Simulation summary

compound	space group	case	method	remark	result	observed
YCuTe2	P3m1	F_Te, 1b site (1/3, 2/3, 0.75)	HSE06	-	(+/0) defect level above the top of the valence band 1.10 eV; (+/0) defect level below the bottom of the conduction band 0.03 eV	-
chalcopyrite-type ZnGeP2	-	P_Zn	r2SCAN with HSE06 band edges	-	(0/-) defect level above the top of the valence band 1.32 eV; (0/-) defect level below the bottom of the conduction band 0.57 eV	-
AgCd2GaSe4	I-42m	Cd_Ga	r2SCAN+rVV10 with HSE06 band edges	-	(0/-) defect level above the top of the valence band 0.10 eV; (0/-) defect level below the bottom of the conduction band 1.35 eV	-
MgZnSe2	R3m	Li on Mg's site	r2SCAN+rVV10 with HSE06 band edges	further charges may be stable	(0/-) defect level above the top of the valence band 0.63 eV; (0/-) defect level below the bottom of the conduction band 2.13 eV	-
TeSe5	C2	V_Se, 4c position, (x, y, z) = (0.11, 0.61, 0.34)	DD-RSH-CAM	-	(2+/+) defect level above the top of the valence band 0.28 eV; (2+/+) defect level below the bottom of the conduction band 1.07 eV; (-/2-) defect level above the top of the valence band 0.85 eV; (-/2-) defect level below the bottom of the conduction band 0.50 eV	-
wurtzite ZnO	P63mc	(H_i–V_Zn) defect complex	r2SCAN	-	(0/-) defect level above the top of the valence band 0.19 eV	-
K2Ag4S3	C2/m	Tb on Ag's site, site 4i at 0.48 0 0.87	DD-RSH-CAM	further charges may be stable; 4f levels left out	(2+/+) defect level above the top of the valence band 1.20 eV; (2+/+) defect level below the bottom of the conduction band 0.09 eV; (+/0) defect level above the top of the valence band 1.26 eV; (+/0) defect level below the bottom of the conduction band 0.02 eV	-
ceria (CeO2)	Fm-3m	Tm on Ce's site	HSE06	4f levels left out	(2+/+) defect level above the top of the valence band 1.06 eV; (2+/+) defect level below the bottom of the conduction band 2.45 eV; (+/-) defect level above the top of the valence band 1.26 eV; (+/-) defect level below the bottom of the conduction band 2.25 eV	-
CaF2	Fm-3m	vacancy of Ca next to a vacancy of Ca	PBE0	the host may rearrange around v_Ca–v_Ca(-2); v_Ca–v_Ca(-3) may not be converged	(2-/3-) defect level above the top of the valence band 3.94 eV	-
Bi4V2O11	P-1	Pb on Bi's site, site 2i at 0.26 0.09 0.35	r2SCAN with HSE06 band edges	-	(+/-) defect level above the top of the valence band 1.15 eV; (+/-) defect level below the bottom of the conduction band 2.15 eV	-
α-Al2O3	R-3c	(H_i–V_O) defect complex	HSE06	the atom fills the vacancy	(3+/+) defect level above the top of the valence band 2.01 eV; (3+/+) defect level below the bottom of the conduction band 6.10 eV; (+/-) defect level above the top of the valence band 6.97 eV; (+/-) defect level below the bottom of the conduction band 1.14 eV	-
Ga4SnS7	Pc	Sb_Sn	r2SCAN with HSE06 band edges	-	(+/0) defect level above the top of the valence band 2.24 eV; (+/0) defect level below the bottom of the conduction band 1.00 eV; (0/-) defect level above the top of the valence band 2.26 eV; (0/-) defect level below the bottom of the conduction band 0.98 eV; (-/3-) defect level above the top of the valence band 2.51 eV; (-/3-) defect level below the bottom of the conduction band 0.73 eV	-
CaSc2O4	Fd-3m	Co_Sc	r2SCAN with HSE06 band edges	further charges may be stable	(-/2-) defect level above the top of the valence band 4.79 eV; (-/2-) defect level below the bottom of the conduction band 0.78 eV	-
AlN	P42/mnm	Si_Al	r2SCAN with HSE06 band edges	-	(+/0) defect level above the top of the valence band 5.12 eV; (+/0) defect level below the bottom of the conduction band 0.08 eV	AlN (P63mc): defect level below the conduction band 250 meV (for Si, donor ionization energy); AlN (wurtzite, P63mc): defect level below the conduction band 63.5 meV (for Si, shallow donor, Al site, two-electron transition photoluminescence)
diamond (C)	-	(S_C–Be_C) defect complex	HSE06	at or just beyond a band edge in HSE06	(+/0) defect level above the top of the valence band -0.05 eV; (+/0) defect level below the bottom of the conduction band 5.36 eV	-
Mg2Mo3O8	P63mc	Li_Mg, 2b site (1/3, 2/3, 0)	DD-RSH-CAM	further charges may be stable	(0/-) defect level above the top of the valence band 1.34 eV; (0/-) defect level below the bottom of the conduction band 2.31 eV	-
zinc-blende ZnSe	F-43m	Al on Zn's site next to Al on Zn's site	HSE06	at or just beyond a band edge in HSE06	(2+/0) defect level above the top of the valence band 2.44 eV; (2+/0) defect level below the bottom of the conduction band -0.03 eV	-
SrMgGe	Pnma	Li_Sr	HSE06	-	(0/-) defect level above the top of the valence band 0.00 eV; (0/-) defect level below the bottom of the conduction band 0.39 eV	-
zinc-blende CdTe	F-43m	vacancy of Cd next to a vacancy of Te	HSE06	-	(2+/0) defect level above the top of the valence band 0.10 eV; (2+/0) defect level below the bottom of the conduction band 1.41 eV	-
quartz (SiO2)	P3221	(V_Si–Zr_Si) defect complex	r2SCAN	Zr_Si–v_Si(-2) can rearrange into a lower defect; Zr_Si–v_Si(-2) may not be converged; Zr_Si–v_Si can rearrange into a lower defect	(-/2-) defect level above the top of the valence band 5.00 eV	-
BaAg2PdF6	C2/m	Sr_Ag	HSE06	-	(+/0) defect level above the top of the valence band 1.76 eV; (+/0) defect level below the bottom of the conduction band 1.54 eV	-
MgGeN2	I-42d	Li_Mg	r2SCAN with HSE06 band edges	further charges may be stable	(0/-) defect level above the top of the valence band 1.03 eV; (0/-) defect level below the bottom of the conduction band 2.93 eV	-
ordered Sr0.5Ca0.5Te0.5Se0.5	R3m	Fe_Ca	r2SCAN+rVV10 with HSE06 band edges	-	(+/0) defect level above the top of the valence band 0.49 eV; (+/0) defect level below the bottom of the conduction band 1.92 eV; (0/-) defect level above the top of the valence band 1.74 eV; (0/-) defect level below the bottom of the conduction band 0.67 eV	-
bixbyite In2O3	Ia-3	Na_In, Wyckoff position 24d at (0.28, 0, 0.25)	DD-RSH-CAM	further charges may be stable	(-/2-) defect level above the top of the valence band 2.49 eV; (-/2-) defect level below the bottom of the conduction band 1.20 eV	-
tetragonal scheelite BiVO4	I41/a	Bi vacancy	HSE06	further charges may be stable	(+/3-) defect level above the top of the valence band 0.67 eV; (+/3-) defect level below the bottom of the conduction band 2.62 eV	-
ordered CdTe0.5Se0.25S0.25	I-42m	F_S	r2SCAN+rVV10 with HSE06 band edges	-	(+/-) defect level above the top of the valence band 1.22 eV; (+/-) defect level below the bottom of the conduction band 0.16 eV	-
chalcopyrite AgAlSe2	-	Al_Se	r2SCAN with HSE06 band edges	-	(+/0) defect level above the top of the valence band 1.24 eV; (+/0) defect level below the bottom of the conduction band 1.06 eV; (0/-) defect level above the top of the valence band 1.67 eV; (0/-) defect level below the bottom of the conduction band 0.64 eV	-
CsOH·2H2O	Pca21	Sr_Cs, site 4a: 0.15 0.4 0.39	r2SCAN with HSE06 band edges	-	(+/0) defect level above the top of the valence band 5.92 eV; (+/0) defect level below the bottom of the conduction band 0.51 eV; (0/-) defect level above the top of the valence band 6.14 eV; (0/-) defect level below the bottom of the conduction band 0.28 eV	-
CuMg2InS4	I-42m	Eu on In's site	r2SCAN with HSE06 band edges	-	(0/-) defect level above the top of the valence band 1.58 eV; (0/-) defect level below the bottom of the conduction band 0.82 eV	-
BaYCuTe2Se	Cmcm	La_Ba	r2SCAN+rVV10 with HSE06 band edges	-	(+/0) defect level above the top of the valence band 1.24 eV; (+/0) defect level below the bottom of the conduction band 0.03 eV	-
Pb6B10O21	P-1	interstitial O	DD-RSH-CAM	-	(2+/0) defect level above the top of the valence band 1.04 eV; (2+/0) defect level below the bottom of the conduction band 4.48 eV; (0/-) defect level above the top of the valence band 2.36 eV; (0/-) defect level below the bottom of the conduction band 3.16 eV; (-/2-) defect level above the top of the valence band 2.75 eV; (-/2-) defect level below the bottom of the conduction band 2.76 eV	-
BaSiN2	Cmce	interstitial Si	DD-RSH-CAM	further charges may be stable	(+/0) defect level above the top of the valence band 2.94 eV; (+/0) defect level below the bottom of the conduction band 1.86 eV	-